First-principles data

Compound & Symmetry & Case & Theory & Remark & Result \\
\hline
La$_{3}$Au & P4/mmm & - & DFT-r2SCAN & - & DOS within ~0.2 eV of E$_{F}$ 1.444 states/eV per atom; average Fermi velocity 2.983 10⁵ m/s; unscreened plasma energy averaged over polarisation directions 4.248 eV; ab-plane unscreened plasma frequency 4.435 eV; unscreened plasma frequency along c 3.845 eV; product of resistivity and electron mean free path, averaged over directions 10.93 10⁻¹⁶ Ω m² \\
Cu2VTeS3 & Cm & +1.5% biaxial strain in the (001) plane & r2SCAN+D3(BJ) & - & DOS within ~0.2 eV of E$_{F}$ 0.534 states/eV per atom; energy difference ΔE with respect to the unstrained lattice 2.509 meV/atom; mean biaxial stress (tension positive) 1.294 GPa \\
Sc2Mn2Ni3Rh & Fmmm & - & DFT-PBEsol & - & DOS within ~0.2 eV of E$_{F}$ 0.501 states/eV per atom; spin polarisation near the Fermi level -61.76 %; maximum site-projected spin moment 3.560 μB \\
HfV$_{2}$N & P4/nmm & in the unit cell of HfTa$_{2}$N & r2SCAN+SOC & doubtful & DOS within ~0.2 eV of E$_{F}$ 0.539 states/eV per atom; maximum site-projected spin moment 2.040 μB; maximum absolute m$_{orb}$ over all atomic sites 0.037 μB \\
Ge$_{7}$Sn$_{3}$ & Imm2 & - & AM05+SOC & - & DOS within ~0.2 eV of E$_{F}$ 0.064 states/eV per atom \\
BaPtSnGe2 & I4mm & - & DFT-HSE06 & - & DOS within ~0.2 eV of E$_{F}$ 0.307 states/eV per atom \\
Sc$_{3}$AgAl$_{2}$ & P4/mmm & - & DFT-r2SCAN & doubtful & DOS within ~0.2 eV of E$_{F}$ 0.592 states/eV per atom \\
Si$_{2}$GeSn & P3m1 & ε$_{biax}$ = -3% in the (10$\bar{1}$0) plane, all other strains zero & AM05 & - & DOS within ~0.2 eV of E$_{F}$ 0.136 states/eV per atom; unscreened plasma energy averaged over polarisation directions 1.652 eV; product of resistivity and electron mean free path, averaged over directions 75.93 10⁻¹⁶ Ω m² \\
RaPdI$_{6}$ & R$\bar{3}$m & - & DFT-r2SCAN & - & DOS within ~0.2 eV of E$_{F}$ 0.253 states/eV per atom \\
AgAuIn$_{2}$ & P$\bar{3}$m1 & - & DFT-HSE06 & - & DOS within ~0.2 eV of E$_{F}$ 0.369 states/eV per atom; average Fermi velocity 11.18 10⁵ m/s; stiffness matrix element C11 60.27 GPa; stiffness matrix element C12 72.92 GPa; stiffness matrix element C13 55.12 GPa; stiffness matrix element C33 99.04 GPa \\
Ni$_{2}$HfGe$_{2}$ & I4/mmm & - & SOGGA & - & DOS within ~0.2 eV of E$_{F}$ 0.571 states/eV per atom; unscreened plasma energy averaged over polarisation directions 5.074 eV; ab-plane unscreened plasma frequency 4.402 eV; unscreened plasma frequency along c 6.202 eV; product of resistivity and electron mean free path, averaged over directions 10.50 10⁻¹⁶ Ω m²; ab-plane ρ × λ 12.81 10⁻¹⁶ Ω m² \\
ZnMnP & P4/nmm & - & SOGGA & - & DOS within ~0.2 eV of E$_{F}$ 0.592 states/eV per atom; spin polarisation near the Fermi level 0.83 %; maximum site-projected spin moment 0.745 μB \\
ZrAuCu$_{4}$ & F$\bar{4}$3m & ε$_{biax}$ = -1.6% in the (111) plane & DFT-HSE06 & - & DOS within ~0.2 eV of E$_{F}$ 0.414 states/eV per atom; energy difference ΔE with respect to the unstrained lattice 6.683 meV/atom; mean biaxial stress (tension positive) -4.855 GPa \\
TiGaSi & Cmcm & +2.4% biaxial strain in the (001) plane, other dimensions held & DFT-r2SCAN & - & DOS within ~0.2 eV of E$_{F}$ 0.502 states/eV per atom; energy difference ΔE with respect to the unstrained lattice 14.19 meV/atom; mean biaxial stress (tension positive) 5.931 GPa \\
TaAu & P4/nmm & ε_[100] = -1.2%, uniaxial & DFT-HSE06 & - & DOS within ~0.2 eV of E$_{F}$ 0.584 states/eV per atom; average Fermi velocity 5.477 10⁵ m/s; tension-positive uniaxial stress -2.756 GPa \\
Ti5Mo3 & P4/mmm & - & DFT-r2SCAN & - & DOS within ~0.2 eV of E$_{F}$ 1.492 states/eV per atom \\